Relaxed structures from a DFT study of Bi on Al's site in YAl3N4 (Cm)

They can include metastable forms and reference structures, such as a clean host or a free molecule. Learned potentials proposed many of the starting structures, and made any amorphous part.

A periodic cell (Al53BiN72Y18), relaxed in r2SCAN:
144
Lattice="-6.4205 -3.2708 -10.0826 -5.9223 -11.4476 0.0128 -11.8446 6.5415 0.0256" pbc="T T T"
Y -12.316 -11.462 -10.069
Y -18.237 -6.526 -10.051
Y -12.246 -4.897 -10.011
Y -18.206 -3.265 -10.049
Y -6.394 -3.265 -10.025
Y -12.241 -1.648 -10.023
Y -18.214 0.012 -10.042
N -9.606 -1.504 -8.76
N -12.199 -13.074 -8.656
N -12.196 -9.822 -8.726
N -18.109 -8.171 -8.716
N -12.227 -6.585 -8.719
N -9.601 -5.035 -8.74
N -18.095 -4.894 -8.696
N -18.111 -1.627 -8.698
N -12.226 0.033 -8.724
N -15.453 -9.793 -8.594
N -21.373 -8.177 -8.584
N -9.51 -8.204 -8.596
N -15.455 -6.536 -8.584
N -21.346 -4.894 -8.609
N -15.426 -3.259 -8.58
N -12.097 -3.268 -8.649
N -15.444 -0.012 -8.625
N -18.128 1.636 -8.644
Al -10.486 -9.81 -7.99
Al -16.406 -8.168 -7.97
Al -10.52 -6.592 -8.004
Al -22.287 -6.496 -7.986
Al -16.389 -4.898 -7.957
Al -16.399 -1.647 -7.962
Al -10.52 0.048 -8.001
Al -16.374 1.596 -7.998
Al -10.302 -3.267 -7.921
Al -7.91 -4.973 -7.759
Al -7.911 -1.562 -7.768
Al -13.684 -9.803 -7.619
Al -19.584 -8.175 -7.603
Al -13.7 -6.549 -7.613
Al -19.582 -4.903 -7.599
Al -13.621 -3.263 -7.591
Al -19.597 -1.648 -7.592
Al -13.691 0.009 -7.618
N -8.31 -3.265 -7.088
N -13.566 -11.456 -6.639
N -13.564 -8.178 -6.621
N -19.445 -6.543 -6.625
N -7.64 -6.531 -6.646
N -13.566 -4.917 -6.626
N -19.476 -3.281 -6.599
N -13.57 -1.611 -6.612
N -13.529 1.644 -6.632
N -4.96 -1.432 -6.16
N -11.061 -9.768 -6.125
N -16.955 -8.181 -6.102
N -11.055 -6.528 -6.126
N -16.965 -4.913 -6.094
N -11.129 -3.264 -6.06
N -16.987 -1.677 -6.101
N -11.034 -0.004 -6.117
N -16.816 1.439 -6.135
Al -11.939 -11.376 -5.612
Al -11.946 -8.152 -5.606
Al -17.833 -6.548 -5.597
Al -11.96 -4.908 -5.595
Al -17.863 -3.295 -5.575
Al -11.957 -1.62 -5.586
Al -17.864 -0.066 -5.591
Al -11.912 1.633 -5.612
Bi -6.133 -3.265 -5.55
Y -9.206 -3.26 -5.05
Y -9.14 -9.812 -5.026
Y -15.036 -8.183 -4.996
Y -20.864 -6.53 -4.951
Y -9.132 -6.525 -5.031
Y -15.045 -4.903 -5.004
Y -15.067 -1.637 -5.004
Y -9.108 -0.013 -5.007
Y -14.952 1.613 -4.967
N -8.936 -11.425 -3.659
N -8.959 -8.164 -3.697
N -14.896 -6.538 -3.66
N -8.949 -4.885 -3.688
N -14.881 -3.269 -3.655
N -8.925 -1.657 -3.663
N -8.949 1.625 -3.666
N -12.227 -8.167 -3.569
N -6.287 -6.528 -3.562
N -14.866 -0.026 -3.634
N -6.291 -0.009 -3.575
N -12.218 1.627 -3.564
N -14.899 3.261 -3.629
N -18.15 -6.547 -3.546
N -12.218 -4.91 -3.543
N -18.128 -3.265 -3.536
N -12.199 -1.633 -3.535
N -6.271 -3.283 -3.155
Al -7.256 -8.164 -2.95
Al -13.187 -6.537 -2.927
Al -19.082 -4.889 -2.889
Al -7.293 -4.916 -2.856
Al -13.174 -3.272 -2.922
Al -13.16 -0.019 -2.905
Al -7.241 1.634 -2.922
Al -13.168 3.257 -2.911
Al -7.263 -1.628 -2.827
Al -10.458 -8.167 -2.594
Al -10.435 -4.901 -2.563
Al -10.423 -1.635 -2.555
Al -4.52 0.003 -2.591
Al -10.439 1.628 -2.568
Al -16.375 -6.544 -2.55
Al -16.367 -3.271 -2.547
Al -4.473 -3.278 -2.46
Al -16.352 -0.001 -2.533
N -10.334 -9.799 -1.632
N -10.331 -6.546 -1.596
N -16.27 -4.909 -1.557
N -10.31 -3.266 -1.573
N -16.238 -1.641 -1.56
N -4.367 -1.598 -1.585
N -10.293 0.004 -1.579
N -10.318 3.261 -1.587
N -4.344 -4.943 -1.54
N -7.811 -8.156 -1.093
N -13.764 -6.54 -1.063
N -13.746 -3.28 -1.053
N -1.88 0.018 -1.062
N -13.717 3.255 -1.054
N -7.874 -4.926 -1.025
N -7.809 -1.611 -0.985
N -13.709 -0.017 -1.041
N -7.775 1.637 -1.048
Al -8.725 -9.778 -0.609
Al -14.643 -4.908 -0.552
Al -2.777 -1.641 -0.586
Al -8.692 3.255 -0.564
Al -8.734 -6.552 -0.541
Al -8.708 -3.258 -0.516
Al -14.62 -1.636 -0.544
Al -8.686 0.017 -0.518
Al -14.6 1.611 -0.506
Y -11.837 -6.528 0.007
Y -5.916 -4.92 -0.008

A periodic cell (Al53BiN72Y18, charge -2), relaxed in r2SCAN with forces of up to 0.11 eV/Å left:
144
Lattice="-6.4205 -3.2708 -10.0826 -5.9223 -11.4476 0.0128 -11.8446 6.5415 0.0256" pbc="T T T"
Y -12.233 -4.893 -10.017
Y -6.406 -3.265 -10.034
Y -12.212 -1.637 -10.017
Y -18.167 -0.007 -10.045
N -12.249 -9.794 -8.772
N -9.64 -5.084 -8.786
N -9.651 -1.44 -8.827
N -12.229 -13.034 -8.722
N -18.15 -8.161 -8.719
N -12.264 -6.591 -8.733
N -21.361 -4.868 -8.685
N -18.133 -4.905 -8.701
N -18.143 -1.658 -8.709
N -15.453 -0.051 -8.686
N -12.265 0.054 -8.73
N -18.141 1.621 -8.678
N -15.503 -9.767 -8.622
N -21.405 -8.177 -8.595
N -9.541 -8.219 -8.619
N -15.488 -6.527 -8.588
N -15.448 -3.271 -8.589
N -12.102 -3.263 -8.647
Al -10.538 -9.798 -8.025
Al -16.444 -8.156 -7.972
Al -10.543 -6.599 -8.027
Al -22.329 -6.433 -8.015
Al -16.428 -4.904 -7.964
Al -16.432 -1.674 -7.973
Al -10.547 0.069 -8.018
Al -16.395 1.538 -8.01
Al -10.276 -3.267 -7.929
Al -7.921 -4.969 -7.794
Al -7.928 -1.557 -7.811
Al -13.733 -9.77 -7.655
Al -19.629 -8.178 -7.605
Al -13.726 -6.526 -7.621
Al -19.636 -4.92 -7.612
Al -13.635 -3.256 -7.607
Al -19.644 -1.672 -7.619
Al -13.722 0.009 -7.619
N -8.416 -3.256 -7.281
N -13.638 -11.418 -6.686
N -7.696 -6.561 -6.683
N -13.622 -8.148 -6.633
N -19.485 -6.555 -6.616
N -13.562 -4.892 -6.632
N -19.531 -3.304 -6.612
N -13.571 -1.619 -6.619
N -13.563 1.642 -6.624
N -10.851 -12.606 -6.268
N -11.133 -9.681 -6.173
N -16.769 1.159 -6.238
N -16.986 -8.187 -6.109
N -11.084 -6.503 -6.146
N -16.991 -4.942 -6.104
N -17.03 -1.771 -6.123
N -11.057 0.004 -6.132
N -11.047 -3.248 -6.028
Al -11.989 -11.317 -5.694
Al -17.901 -0.135 -5.658
Al -11.991 -8.105 -5.628
Al -17.871 -6.561 -5.589
Al -11.935 -4.863 -5.602
Al -17.912 -3.341 -5.585
Al -11.941 -1.638 -5.589
Al -11.944 1.628 -5.608
Bi -5.787 -3.281 -5.379
Y -9.227 -9.875 -5.072
Y -9.161 -6.537 -5.055
Y -8.971 -3.268 -5.137
Y -15.072 -8.182 -4.998
Y -15.06 -4.878 -5.03
Y -15.111 -1.579 -5.045
Y -9.13 -0.03 -5.019
Y -15.038 1.688 -4.979
Y -15.048 4.845 -4.987
N -8.983 -8.204 -3.752
N -8.946 -11.469 -3.692
N -14.886 -6.516 -3.687
N -8.975 -4.885 -3.716
N -14.895 -3.232 -3.696
N -8.934 -1.678 -3.676
N -14.87 0.015 -3.663
N -8.934 1.615 -3.688
N -12.243 -8.156 -3.587
N -6.312 -6.547 -3.569
N -12.236 -4.895 -3.553
N -6.301 -0.01 -3.582
N -12.171 1.618 -3.564
N -18.103 -6.542 -3.542
N -18.144 -3.285 -3.548
N -12.209 -1.621 -3.541
N -14.792 3.265 -3.532
Al -7.285 -8.181 -2.991
N -6.312 -3.302 -2.995
Al -13.188 -6.525 -2.942
Al -19.102 -4.914 -2.916
Al -7.331 -4.926 -2.86
Al -13.193 -3.253 -2.948
Al -13.169 0.004 -2.935
Al -7.232 1.622 -2.935
Al -13.106 3.259 -2.889
Al -7.283 -1.64 -2.814
Al -10.47 -8.174 -2.629
Al -16.359 -6.528 -2.566
Al -10.452 -4.882 -2.597
Al -16.376 -3.269 -2.577
Al -10.431 -1.652 -2.583
Al -16.354 0.007 -2.562
Al -4.521 -0.012 -2.613
Al -10.421 1.613 -2.586
Al -4.447 -3.283 -2.464
N -10.347 -9.805 -1.668
N -10.356 -6.55 -1.633
N -16.27 -4.898 -1.57
N -10.326 -3.266 -1.573
N -16.239 -1.637 -1.599
N -4.36 -1.595 -1.591
N -10.283 -0.005 -1.591
N -10.292 3.259 -1.626
N -4.327 -4.958 -1.541
N -7.841 -8.153 -1.136
N -13.767 -6.533 -1.075
N -13.762 -3.278 -1.079
N -13.703 -0.016 -1.069
N -1.89 0.017 -1.083
N -7.754 1.627 -1.057
N -7.922 -4.939 -1.027
N -7.821 -1.609 -0.966
N -13.67 3.248 -1.009
Al -8.739 -9.776 -0.639
Al -8.768 -6.557 -0.562
Al -14.659 -4.903 -0.553
Al -2.772 -1.658 -0.594
Al -14.63 -1.624 -0.577
Al -8.679 3.243 -0.587
Al -8.728 -3.256 -0.518
Al -8.685 0.016 -0.521
Al -14.589 1.612 -0.512
Y -5.941 -4.892 -0.061
Y -5.92 -8.163 -0.043
Y -11.845 -6.519 -0.006
Y -11.844 -3.257 0.016
Y -11.79 -0.012 0.012

A periodic cell (Al53BiN72Y18, charge -4), relaxed in r2SCAN:
144
Lattice="-6.4205 -3.2708 -10.0826 -5.9223 -11.4476 0.0128 -11.8446 6.5415 0.0256" pbc="T T T"
Y -12.202 -4.9 -10.018
Y -18.16 -3.244 -10.026
Y -12.181 -1.626 -10.016
Y -18.184 3.275 -9.937
N -21.251 -4.876 -8.854
N -15.332 -0.034 -8.869
N -9.577 -5.101 -8.761
N -9.59 -1.429 -8.804
N -12.187 -9.833 -8.748
N -18.093 -8.153 -8.732
N -12.221 -6.595 -8.722
N -18.107 -4.887 -8.682
N -12.059 -3.261 -8.66
N -18.101 -1.59 -8.688
N -12.207 0.064 -8.716
N -12.135 -13.04 -8.64
N -15.441 -9.755 -8.603
N -21.323 -8.176 -8.617
N -9.501 -8.248 -8.594
N -15.454 -6.505 -8.592
N -15.423 -3.23 -8.573
N -18.05 1.611 -8.608
Al -16.266 1.462 -8.056
Al -16.393 -8.145 -7.972
Al -10.495 -6.618 -8.01
Al -22.197 -6.365 -8.042
Al -16.405 -4.874 -7.953
Al -10.495 0.081 -8.006
Al -10.488 -9.921 -7.929
Al -10.229 -3.26 -7.923
Al -16.42 -1.485 -7.854
Al -7.862 -1.554 -7.767
Al -7.854 -4.98 -7.741
Al -13.663 -9.748 -7.625
Al -19.569 -8.182 -7.606
Al -13.703 -6.499 -7.631
Al -19.656 -4.939 -7.618
Al -13.616 -3.233 -7.624
Al -19.603 -1.687 -7.592
Al -13.718 0.025 -7.636
N -8.374 -3.259 -7.282
N -13.564 -11.402 -6.678
N -7.632 -6.576 -6.664
N -13.621 -8.096 -6.621
N -19.464 -6.581 -6.61
N -13.527 -4.869 -6.644
N -19.545 -3.337 -6.613
N -13.536 -1.605 -6.635
N -13.523 1.655 -6.623
N -10.405 -11.959 -6.487
N -16.316 0.453 -6.5
N -11.174 -9.533 -6.119
N -16.958 -8.196 -6.115
N -11.031 -6.443 -6.131
N -16.982 -5 -6.093
N -11.016 -3.217 -6.053
N -10.998 0.016 -6.118
N -17.078 -1.929 -6.05
Al -11.91 -11.279 -5.706
Al -17.829 -0.177 -5.655
Al -11.987 -8.006 -5.594
Al -17.868 -6.591 -5.585
Al -11.897 -4.823 -5.615
Al -11.91 -1.618 -5.601
Al -11.92 1.627 -5.607
Al -17.94 -3.435 -5.55
Bi -6.012 -3.283 -5.298
Y -9.262 -9.936 -5.097
Y -15.043 -4.841 -5.058
Y -8.958 -3.276 -5.103
Y -3.293 -1.679 -5.087
Y -15.13 -1.515 -5.103
Y -15.14 1.671 -5.091
Y -15.065 -8.167 -4.985
Y -9.097 -6.547 -5.033
Y -9.059 -0.05 -5.017
N -8.909 -11.515 -3.677
N -8.945 -8.234 -3.747
N -14.866 -6.475 -3.704
N -8.948 -4.897 -3.678
N -14.871 -3.197 -3.726
N -14.835 0.067 -3.685
N -8.893 1.607 -3.699
N -12.216 -8.112 -3.561
N -6.262 -6.578 -3.553
N -12.193 -4.868 -3.571
N -8.911 -1.679 -3.64
N -12.167 -1.601 -3.551
N -6.237 0.017 -3.563
N -12.131 1.634 -3.575
N -14.832 3.248 -3.601
N -18.086 -6.566 -3.53
N -18.127 -3.336 -3.509
Al -7.246 -8.215 -2.982
Al -13.16 -6.483 -2.963
Al -13.166 -3.231 -2.987
Al -13.135 0.035 -2.963
Al -7.183 1.632 -2.95
Al -19.08 -4.945 -2.89
Al -7.27 -4.932 -2.874
N -6.254 -3.298 -2.933
Al -13.14 3.247 -2.93
Al -7.229 -1.631 -2.833
Al -10.42 -8.173 -2.617
Al -16.34 -6.519 -2.576
Al -10.421 -4.879 -2.576
Al -16.344 -3.268 -2.594
Al -10.406 -1.635 -2.564
Al -16.308 0.014 -2.569
Al -4.467 -0.02 -2.588
Al -10.391 1.618 -2.597
Al -4.393 -3.29 -2.443
N -10.247 3.267 -1.659
N -10.286 -9.805 -1.643
N -10.305 -6.552 -1.607
N -16.243 -4.894 -1.554
N -10.297 -3.259 -1.553
N -16.194 -1.633 -1.626
N -4.304 -1.6 -1.557
N -10.254 0.016 -1.572
N -4.281 -4.965 -1.516
N -7.772 -8.156 -1.109
N -13.714 -6.506 -1.124
N -13.707 -3.281 -1.134
N -13.623 0.003 -1.1
N -7.697 1.625 -1.096
N -7.863 -4.932 -1.014
N -7.784 -1.593 -0.965
N -1.826 0.007 -1.036
N -13.64 3.242 -1.032
Al -14.559 -1.612 -0.656
Al -8.615 3.251 -0.665
Al -8.681 -9.774 -0.61
Al -14.605 -4.892 -0.582
Al -2.722 -1.665 -0.561
Al -8.707 -6.553 -0.546
Al -8.684 -3.247 -0.518
Al -8.647 0.037 -0.506
Al -14.543 1.595 -0.49
Y -5.832 -8.192 -0.023
Y -11.818 -6.516 -0.004
Y -5.881 -4.92 -0.03
Y -11.824 -3.232 0.025
Y -11.699 3.293 0.018

A periodic cell (Al53BiN72Y18, charge -3, atomic moments summing to 0.7 μB), relaxed in r2SCAN:
144
Lattice="-6.4205 -3.2708 -10.0826 -5.9223 -11.4476 0.0128 -11.8446 6.5415 0.0256" pbc="T T T"
Y -18.163 0.003 -10.052
Y -12.241 -4.887 -10.02
Y -6.391 -3.269 -10.01
Y -12.216 -1.637 -10.029
N -12.252 -9.797 -8.792
N -9.637 -5.083 -8.782
N -21.343 -4.853 -8.76
N -9.649 -1.439 -8.831
N -15.433 -0.073 -8.765
N -12.21 -13.037 -8.702
N -18.141 -8.164 -8.738
N -12.263 -6.589 -8.739
N -18.142 -4.905 -8.706
N -12.105 -3.258 -8.655
N -18.153 -1.653 -8.725
N -12.26 0.052 -8.732
N -18.122 1.619 -8.651
N -15.5 -9.767 -8.628
N -21.385 -8.18 -8.619
N -9.544 -8.219 -8.623
N -15.49 -6.524 -8.601
N -15.457 -3.271 -8.598
Al -10.543 -9.806 -8.029
Al -16.44 -8.156 -7.985
Al -10.543 -6.597 -8.031
Al -22.292 -6.401 -8.035
Al -16.439 -4.908 -7.973
Al -16.446 -1.664 -7.974
Al -10.543 0.068 -8.019
Al -16.359 1.497 -8.025
Al -10.273 -3.26 -7.932
Al -7.913 -4.968 -7.778
Al -7.92 -1.555 -7.807
Al -13.726 -9.758 -7.662
Al -19.618 -8.184 -7.617
Al -13.734 -6.516 -7.638
Al -19.661 -4.935 -7.627
Al -13.641 -3.248 -7.614
Al -19.648 -1.689 -7.62
Al -13.739 0.013 -7.633
N -8.42 -3.253 -7.292
N -13.63 -11.405 -6.706
N -7.693 -6.575 -6.7
N -13.638 -8.127 -6.644
N -19.482 -6.57 -6.627
N -13.566 -4.887 -6.646
N -19.56 -3.329 -6.621
N -13.581 -1.614 -6.626
N -13.55 1.646 -6.637
N -10.662 -12.352 -6.349
N -16.559 0.865 -6.326
N -11.169 -9.619 -6.187
N -16.983 -8.194 -6.122
N -11.078 -6.476 -6.148
N -17 -4.973 -6.113
N -17.078 -1.849 -6.137
N -11.043 0.003 -6.132
N -11.053 -3.235 -6.046
Al -11.979 -11.302 -5.723
Al -17.893 -0.158 -5.688
Al -12.004 -8.067 -5.635
Al -17.881 -6.579 -5.599
Al -11.936 -4.844 -5.615
Al -17.939 -3.386 -5.588
Al -11.946 -1.631 -5.597
Al -11.942 1.623 -5.621
Bi -5.941 -3.258 -5.266
Y -9.273 -9.926 -5.101
Y -9.146 -6.547 -5.059
Y -8.976 -3.274 -5.128
Y -15.164 -1.519 -5.094
Y -15.079 -8.176 -4.999
Y -15.068 -4.854 -5.049
Y -9.109 -0.047 -5.029
Y -15.074 1.7 -5.018
Y -15.078 4.841 -5.01
N -8.993 -8.236 -3.774
N -8.942 -11.488 -3.68
N -14.899 -6.495 -3.703
N -8.997 -4.899 -3.707
N -14.913 -3.191 -3.735
N -8.952 -1.683 -3.661
N -14.875 0.042 -3.669
N -8.939 1.605 -3.703
N -12.254 -8.14 -3.594
N -6.321 -6.569 -3.569
N -12.247 -4.879 -3.569
N -12.211 -1.611 -3.551
N -6.296 0.005 -3.578
N -12.174 1.626 -3.578
N -18.113 -6.556 -3.545
N -18.152 -3.309 -3.549
N -14.824 3.265 -3.532
Al -7.294 -8.206 -3.004
Al -13.198 -6.507 -2.961
Al -13.214 -3.233 -2.979
Al -13.178 0.017 -2.955
Al -7.232 1.622 -2.952
Al -19.105 -4.928 -2.909
Al -7.339 -4.942 -2.878
N -6.315 -3.308 -2.94
Al -13.134 3.254 -2.899
Al -7.286 -1.635 -2.83
Al -10.471 -8.181 -2.64
Al -16.37 -6.527 -2.578
Al -10.47 -4.883 -2.598
Al -16.381 -3.262 -2.597
Al -10.448 -1.647 -2.586
Al -16.361 0.012 -2.572
Al -4.52 -0.02 -2.61
Al -10.43 1.614 -2.601
Al -4.441 -3.284 -2.446
N -10.342 -9.808 -1.668
N -10.361 -6.558 -1.637
N -16.276 -4.894 -1.579
N -10.342 -3.264 -1.572
N -16.248 -1.633 -1.616
N -4.357 -1.594 -1.575
N -10.289 0.003 -1.594
N -10.295 3.26 -1.646
N -4.33 -4.962 -1.533
N -7.84 -8.158 -1.143
N -13.769 -6.528 -1.104
N -13.77 -3.273 -1.115
N -13.696 -0.006 -1.091
N -1.875 0.014 -1.066
N -7.751 1.622 -1.085
N -7.933 -4.94 -1.035
N -7.826 -1.607 -0.974
N -13.673 3.247 -1.013
Al -8.736 -9.778 -0.639
Al -8.768 -6.561 -0.57
Al -14.657 -4.9 -0.575
Al -2.766 -1.657 -0.583
Al -14.632 -1.613 -0.615
Al -8.674 3.237 -0.62
Al -8.737 -3.254 -0.531
Al -8.69 0.019 -0.529
Al -14.59 1.608 -0.511
Y -5.952 -4.89 -0.073
Y -5.914 -8.175 -0.049
Y -11.853 -6.524 -0.015
Y -11.865 -3.255 0.008
Y -11.798 -0.013 0.004

A periodic cell (Al53BiN72Y18, charge -1, atomic moments summing to 0.7 μB), relaxed in r2SCAN:
144
Lattice="-6.4205 -3.2708 -10.0826 -5.9223 -11.4476 0.0128 -11.8446 6.5415 0.0256" pbc="T T T"
Y -12.24 -4.889 -10.004
Y -6.406 -3.266 -10.026
Y -12.226 -1.646 -10.019
Y -18.2 -0.003 -10.048
N -9.621 -5.062 -8.765
N -9.629 -1.468 -8.798
N -12.215 -13.05 -8.694
N -12.228 -9.81 -8.747
N -18.134 -8.168 -8.719
N -12.248 -6.587 -8.725
N -21.355 -4.876 -8.654
N -18.117 -4.902 -8.701
N -18.131 -1.649 -8.705
N -15.449 -0.04 -8.659
N -12.247 0.043 -8.729
N -18.136 1.621 -8.666
N -15.482 -9.779 -8.61
N -21.394 -8.178 -8.586
N -9.53 -8.211 -8.61
N -15.473 -6.532 -8.587
N -15.437 -3.27 -8.587
N -12.094 -3.262 -8.639
Al -10.516 -9.801 -8.008
Al -16.43 -8.163 -7.973
Al -10.533 -6.593 -8.015
Al -22.311 -6.455 -8.006
Al -16.412 -4.905 -7.961
Al -16.419 -1.668 -7.97
Al -10.535 0.057 -8.011
Al -16.387 1.555 -8.01
Al -10.276 -3.265 -7.923
Al -7.914 -4.973 -7.776
Al -7.918 -1.558 -7.791
Al -13.715 -9.785 -7.637
Al -19.611 -8.178 -7.605
Al -13.715 -6.535 -7.617
Al -19.613 -4.914 -7.61
Al -13.628 -3.259 -7.597
Al -19.626 -1.666 -7.608
Al -13.707 0.006 -7.619
N -8.374 -3.26 -7.207
N -13.61 -11.432 -6.663
N -7.675 -6.554 -6.668
N -13.599 -8.16 -6.628
N -19.47 -6.549 -6.62
N -13.563 -4.903 -6.628
N -19.509 -3.298 -6.607
N -13.569 -1.616 -6.613
N -13.55 1.641 -6.627
N -10.865 -12.694 -6.221
N -11.101 -9.71 -6.15
N -16.792 1.255 -6.2
N -16.974 -8.186 -6.106
N -11.072 -6.511 -6.135
N -16.98 -4.935 -6.099
N -17.011 -1.741 -6.114
N -11.048 0 -6.125
N -11.077 -3.254 -6.036
Al -11.972 -11.329 -5.654
Al -11.974 -8.121 -5.618
Al -17.858 -6.559 -5.593
Al -11.946 -4.879 -5.596
Al -17.892 -3.328 -5.581
Al -11.947 -1.632 -5.584
Al -17.889 -0.12 -5.63
Al -11.932 1.629 -5.611
Bi -5.914 -3.271 -5.447
Y -9.074 -3.265 -5.103
Y -9.187 -9.846 -5.049
Y -15.059 -8.181 -4.996
Y -9.149 -6.533 -5.044
Y -15.053 -4.893 -5.018
Y -15.091 -1.609 -5.026
Y -9.123 -0.021 -5.012
Y -15.003 1.651 -4.98
Y -15.003 4.879 -4.982
N -8.943 -11.454 -3.676
N -8.975 -8.187 -3.726
N -14.896 -6.526 -3.672
N -8.964 -4.885 -3.703
N -14.892 -3.25 -3.678
N -8.93 -1.669 -3.67
N -14.871 -0.001 -3.653
N -8.943 1.62 -3.676
N -12.239 -8.16 -3.578
N -6.303 -6.541 -3.57
N -6.298 -0.007 -3.582
N -12.198 1.625 -3.564
N -14.858 3.262 -3.577
N -18.132 -6.549 -3.542
N -12.231 -4.902 -3.548
N -18.14 -3.279 -3.543
N -12.207 -1.625 -3.537
N -6.292 -3.293 -3.082
Al -7.274 -8.176 -2.973
Al -13.192 -6.53 -2.935
Al -19.095 -4.905 -2.902
Al -7.315 -4.927 -2.859
Al -13.187 -3.261 -2.937
Al -13.168 -0.006 -2.924
Al -7.238 1.629 -2.928
Al -13.147 3.256 -2.902
Al -7.274 -1.63 -2.821
Al -10.467 -8.171 -2.612
Al -16.372 -6.539 -2.555
Al -10.447 -4.889 -2.583
Al -16.376 -3.272 -2.562
Al -10.429 -1.646 -2.572
Al -16.356 0.002 -2.551
Al -4.523 -0.006 -2.602
Al -10.433 1.621 -2.577
Al -4.462 -3.282 -2.45
N -10.343 -9.803 -1.651
N -10.345 -6.546 -1.617
N -16.275 -4.905 -1.562
N -10.319 -3.266 -1.572
N -16.241 -1.639 -1.584
N -4.37 -1.597 -1.584
N -10.288 -0.002 -1.587
N -10.306 3.258 -1.605
N -4.344 -4.954 -1.538
N -7.829 -8.154 -1.118
N -13.77 -6.537 -1.07
N -13.758 -3.279 -1.067
N -13.709 -0.015 -1.059
N -1.888 0.016 -1.072
N -7.764 1.63 -1.054
N -7.899 -4.932 -1.028
N -7.812 -1.611 -0.976
N -13.705 3.25 -1.038
Al -8.734 -9.776 -0.626
Al -8.753 -6.554 -0.554
Al -14.655 -4.906 -0.552
Al -14.629 -1.628 -0.564
Al -2.778 -1.649 -0.587
Al -8.687 3.246 -0.574
Al -8.719 -3.257 -0.518
Al -8.685 0.014 -0.521
Al -14.6 1.608 -0.509
Y -5.911 -8.175 -0.018
Y -11.844 -6.526 -0.001
Y -5.934 -4.907 -0.029
Y -11.833 -3.258 0.023
Y -11.792 -0.008 0.018

A periodic cell (Al53BiN72Y18, charge +1, atomic moments summing to 0.7 μB), relaxed in r2SCAN:
144
Lattice="-6.4205 -3.2708 -10.0826 -5.9223 -11.4476 0.0128 -11.8446 6.5415 0.0256" pbc="T T T"
Y -12.347 -8.179 -10.064
Y -12.338 -4.908 -10.058
Y -24.154 -8.172 -10.02
Y -18.239 -3.269 -10.049
N -12.181 -13.07 -8.697
N -12.189 -9.816 -8.72
N -18.106 -8.182 -8.728
N -12.203 -6.549 -8.72
N -18.104 -4.906 -8.713
N -12.199 -3.269 -8.722
N -18.124 -1.622 -8.708
N -12.201 -0.003 -8.738
N -18.113 1.627 -8.688
N -15.451 -9.824 -8.59
N -21.369 -8.178 -8.606
N -9.514 -8.173 -8.599
N -15.453 -6.544 -8.595
N -21.343 -4.883 -8.627
N -9.546 -4.923 -8.629
N -15.458 -3.263 -8.599
N -9.549 -1.615 -8.647
N -15.435 -0.021 -8.647
Al -10.48 -9.799 -7.989
Al -16.408 -8.181 -7.98
Al -10.504 -6.551 -7.985
Al -22.275 -6.489 -8.026
Al -16.406 -4.909 -7.97
Al -10.494 -3.265 -7.991
Al -16.414 -1.645 -7.976
Al -10.508 0.009 -7.992
Al -16.362 1.585 -8.042
Al -7.817 -4.966 -7.697
Al -7.817 -1.573 -7.707
Al -13.681 -9.802 -7.621
Al -19.584 -8.18 -7.62
Al -13.693 -6.54 -7.621
Al -19.586 -4.904 -7.615
Al -13.685 -3.266 -7.618
Al -19.601 -1.646 -7.597
Al -13.68 -0.006 -7.637
N -7.844 -3.267 -6.797
N -13.531 1.633 -6.659
N -13.551 -11.445 -6.631
N -13.557 -8.171 -6.636
N -19.454 -6.548 -6.644
N -7.633 -6.542 -6.633
N -13.572 -4.905 -6.641
N -19.484 -3.283 -6.612
N -13.576 -1.625 -6.633
N -10.891 -12.854 -6.186
N -16.823 1.41 -6.176
N -11.05 -9.758 -6.121
N -16.964 -8.185 -6.114
N -11.056 -6.521 -6.12
N -16.974 -4.919 -6.105
N -11.096 -3.264 -6.129
N -16.984 -1.686 -6.108
N -11.05 -0.01 -6.124
Al -11.94 -11.351 -5.606
Al -11.947 -8.147 -5.608
Al -17.843 -6.553 -5.614
Al -11.966 -4.906 -5.614
Al -17.869 -3.302 -5.587
Al -11.965 -1.625 -5.61
Al -17.867 -0.093 -5.584
Al -11.922 1.633 -5.628
Bi -6.008 -3.267 -5.52
Y -9.128 -9.805 -5.022
Y -15.042 -8.18 -5.022
Y -20.861 -6.516 -4.97
Y -9.136 -6.534 -5.024
Y -15.052 -4.906 -5.019
Y -9.22 -3.273 -5.025
Y -15.062 -1.64 -5.014
Y -9.125 -0.01 -5.03
Y -14.945 1.61 -4.99
N -8.961 -11.428 -3.655
N -8.974 -8.166 -3.681
N -14.908 -6.543 -3.677
N -8.973 -4.894 -3.675
N -14.896 -3.272 -3.672
N -8.967 -1.651 -3.678
N -8.981 1.625 -3.691
N -14.943 3.268 -3.654
N -12.237 -8.174 -3.57
N -18.181 -6.546 -3.563
N -6.306 -6.53 -3.561
N -12.229 -4.907 -3.569
N -12.219 -1.64 -3.566
N -14.887 -0.017 -3.649
N -6.309 -0.01 -3.572
N -12.255 1.635 -3.582
N -18.148 -3.267 -3.545
N -6.332 -3.274 -3.128
Al -7.272 -8.179 -2.937
Al -13.201 -6.541 -2.943
Al -19.1 -4.889 -2.895
Al -13.19 -3.273 -2.94
Al -13.178 -0.016 -2.92
Al -7.277 1.639 -2.948
Al -13.202 3.267 -2.923
Al -7.325 -4.949 -2.841
Al -7.32 -1.595 -2.842
Al -10.469 -8.175 -2.58
Al -16.395 -6.544 -2.576
Al -10.468 -4.91 -2.561
Al -16.38 -3.271 -2.565
Al -10.461 -1.633 -2.565
Al -4.532 0.002 -2.577
Al -10.472 1.635 -2.591
Al -16.367 0 -2.543
Al -4.471 -3.273 -2.446
N -10.339 -9.806 -1.599
N -10.347 -6.549 -1.589
N -16.275 -4.911 -1.586
N -10.341 -3.27 -1.586
N -16.253 -1.641 -1.578
N -4.385 -1.601 -1.556
N -10.343 0.009 -1.599
N -10.349 3.267 -1.609
N -4.378 -4.939 -1.543
N -7.836 -8.175 -1.071
N -13.773 -6.544 -1.082
N -13.763 -3.276 -1.075
N -13.733 -0.006 -1.058
N -1.888 0.013 -1.064
N -7.838 1.635 -1.087
N -13.774 3.272 -1.06
N -7.883 -4.933 -1.014
N -7.876 -1.611 -1.014
Al -8.728 -9.805 -0.577
Al -14.649 -4.909 -0.58
Al -14.634 -1.631 -0.566
Al -2.79 -1.613 -0.552
Al -8.726 3.263 -0.592
Al -8.749 -6.563 -0.53
Al -8.745 -3.271 -0.527
Al -8.741 0.021 -0.539
Al -14.627 1.614 -0.508
Y -5.903 -8.173 0.004
Y -11.854 -6.544 0.011
Y -11.842 -3.27 0.022
Y -5.91 1.63 0.003
Y -11.832 3.273 0.013
